Computed values

crystal	space group	theory	result
tetragonal Ac2MnO6Sc	P4/mmm	r2SCAN+U	site moments (Mn) 3.40 μB
trigonal LaNpO2S	P3m1	r²SCAN	site moments (Np) 3.28 μB